Simulation summary

At the PBEsol on HSE06 geometries level, O-site N in rutile germanium dioxide (charge +2, spin 1/2, about C1 symmetry, nucleus: O with 3 Ge at 1.86 to 1.90 Å, 2.49 Å from the atom with the most spin) (remark: this charge is never the stable one) shows an isotropic ¹⁷O hyperfine coupling a of -1.68 MHz, an axial ¹⁷O hyperfine coupling b (A∥ = a + 2b) of -3.84 MHz, a quadrupole coupling eQVzz/h of ¹⁷O of 7.38 MHz and a net spin on the atom (in its Voronoi cell) of 0.020 electrons.

According to r2SCAN on HSE06 geometries, In-site Fe in bixbyite indium oxide (charge +1, spin 2, on the In site with 6 O at a mean 2.19 Å, about C2 symmetry, nucleus: O with 1 Fe at 2.03 Å and 3 In at 2.17 to 2.24 Å, 2.03 Å from the atom with the most spin, mean of 2 alike) (remark: in a test radical the isotropic part was over 25% off the all-electron value) has an isotropic ¹⁷O hyperfine coupling a of -4.40 MHz and an axial ¹⁷O hyperfine coupling b (A∥ = a + 2b) of 0.37 MHz.

At the PBEsol on HSE06 geometries level, O-site Se in α-quartz silica (charge +1, spin 1/2, about C1 symmetry, nucleus: O with 2 Si at 1.58 to 1.62 Å, 3.12 Å from the atom with the most spin) shows an isotropic ¹⁷O hyperfine coupling a of -1.07 MHz, an axial ¹⁷O hyperfine coupling b (A∥ = a + 2b) of -5.16 MHz, a quadrupole coupling eQVzz/h of ¹⁷O of -4.97 MHz and a net spin on the atom (in its Voronoi cell) of 0.032 electrons.

According to HSE06 hybrid DFT, an Al vacancy in θ-alumina (C2/m) (charge -1, spin 1, on the Al site with 4 O at a mean 1.77 Å, about C2h symmetry, nucleus: O with 2 Al at 1.89 Å, with the most spin, mean of 2 alike) has an isotropic ¹⁷O hyperfine coupling a of -24.7 MHz, an axial ¹⁷O hyperfine coupling b (A∥ = a + 2b) of -66.5 MHz, a quadrupole coupling eQVzz/h of ¹⁷O of -15.4 MHz, a field-gradient asymmetry η of 0.24, a net spin on the atom (in its Voronoi cell) of 0.898 electrons and a net s spin on the atom (in its PAW sphere) of 0.013 electrons.

According to r2SCAN on HSE06 geometries, an O vacancy in monoclinic zirconia (charge +1, spin 1/2, on the O site with 3 Zr at a mean 2.09 Å, about C1 symmetry, nucleus: O with 3 Zr at 2.04 to 2.19 Å, 3.78 Å from the atom with the most spin) (remark: in a test radical the isotropic part was over 25% off the all-electron value) has an isotropic ¹⁷O hyperfine coupling a of -6.62 MHz and an axial ¹⁷O hyperfine coupling b (A∥ = a + 2b) of -1.64 MHz.

According to DD-PBE0 on HSE06 geometries, interstitial H next to interstitial O in HfZrO4 (Pc) (polar orthorhombic phase, Hf and Zr in alternate (001) planes, charge 0, spin 1/2, about C1 symmetry, nucleus: O with 1 O at 2.05 Å, 2 Zr at 2.10 to 2.16 Å and 1 Hf at 2.20 Å, 2.05 Å from the atom with the most spin) (remark: this charge is never the stable one) has an isotropic ¹⁷O hyperfine coupling a of -59.8 MHz, an axial ¹⁷O hyperfine coupling b (A∥ = a + 2b) of -67.3 MHz, a quadrupole coupling eQVzz/h of ¹⁷O of -5.46 MHz and a net spin on the atom (in its Voronoi cell) of 0.410 electrons.

According to r2SCAN on HSE06 geometries, W on In's site next to a vacancy of Zn in InGaZnO4 (P2/m) (Ga and Zn ordered in rows, charge +2, spin 1/2, on the In site with 6 O at a mean 2.19 Å, about C1 symmetry, nucleus: O with 1 Zn at 1.99 Å and 3 In at 2.16 to 2.18 Å, 2.92 Å from the atom with the most spin) (remark: not fully relaxed; in a test radical the isotropic part was over 25% off the all-electron value) has an isotropic ¹⁷O hyperfine coupling a of -4.40 MHz and an axial ¹⁷O hyperfine coupling b (A∥ = a + 2b) of -5.27 MHz.

At the PBEsol on HSE06 geometries level, an oxygen divacancy (V_O–V_O) in ferroelectric orthorhombic hafnium oxide (charge +1, spin 1/2, on the O site with 3 Hf at a mean 2.10 Å and the O site with 4 Hf at a mean 2.18 Å, about C1 symmetry, nucleus: O with 3 Hf at 2.05 to 2.16 Å, 2.11 Å from the atom with the most spin) (remark: the electron may be partly the host's own) shows an isotropic ¹⁷O hyperfine coupling a of -8.75 MHz, an axial ¹⁷O hyperfine coupling b (A∥ = a + 2b) of -2.73 MHz, a quadrupole coupling eQVzz/h of ¹⁷O of 0.74 MHz and a net spin on the atom (in its Voronoi cell) of 0.039 electrons.

According to HSE06 hybrid DFT, an Y vacancy in cubic yttrium oxide (charge +2, spin 3/2, on the Y site with 6 O at a mean 2.28 Å, about C2 symmetry, nucleus: O with 1 O at 1.32 Å and 2 Y at 2.57 to 2.62 Å, 3.67 Å from the atom with the most spin, mean of 2 alike) (remark: the state is in doubt; the ground state is unsure) has an isotropic ¹⁷O hyperfine coupling a of -15.4 MHz, an axial ¹⁷O hyperfine coupling b (A∥ = a + 2b) of -28.1 MHz, a net spin on the atom (in its Voronoi cell) of 0.481 electrons, a net s spin on the atom (in its PAW sphere) of 0.009 electrons and a net p spin on the atom (in its PAW sphere) of 0.398 electrons.

According to r2SCAN on HSE06 geometries, an O vacancy in hexagonal lanthanum oxide (P-3m1) (charge -2, spin 1, on the O site with 4 La at a mean 2.39 Å, about C3v symmetry, nucleus: O with 4 La at 2.34 to 2.43 Å, 4.64 Å from the atom with the most spin, mean of 3 alike) (remark: in a test radical the isotropic part was over 25% off the all-electron value) has an isotropic ¹⁷O hyperfine coupling a of -1.22 MHz and an axial ¹⁷O hyperfine coupling b (A∥ = a + 2b) of -1.01 MHz.

At the r2SCAN on HSE06 geometries level, an O interstitial in wurtzite aluminum nitride (P6_3mc) (charge -1, spin 1/2, about Cs symmetry, nucleus: O with 3 Al at 1.73 to 1.96 Å, part of the defect, 2.03 Å from the atom with the most spin) (remark: this charge is never the stable one; in a test radical the isotropic part was over 25% off the all-electron value) shows an isotropic ¹⁷O hyperfine coupling a of -102 MHz and an axial ¹⁷O hyperfine coupling b (A∥ = a + 2b) of -40.2 MHz.

At the r2SCAN on HSE06 geometries level, a Sn vacancy in cassiterite (tin dioxide) (charge -3, spin 1/2, about C1 symmetry, nucleus: O with 2 Sn at 2.06 to 2.10 Å, with the most spin) (remark: in a test radical the isotropic part was over 25% off the all-electron value) shows an isotropic ¹⁷O hyperfine coupling a of -99.9 MHz and an axial ¹⁷O hyperfine coupling b (A∥ = a + 2b) of -124 MHz.